First-principles data

We ran r2SCAN+rVV10 on C5H5O2N3 (space group No. 11) and found that its conduction-band effective mass is 2.60 m₀. When NbS4V (space group No. 35) is calculated with r2SCAN+rVV10, the conduction-band effective mass is 3.00 m₀. We ran r2SCAN+rVV10 on C12H8N4O (space group No. 43) and found that its conduction-band effective mass is 17.00 m₀. When Cd2Cs2SeTe2 (space group No. 12) is calculated with r2SCAN+rVV10, the conduction-band effective mass is 0.41 m₀.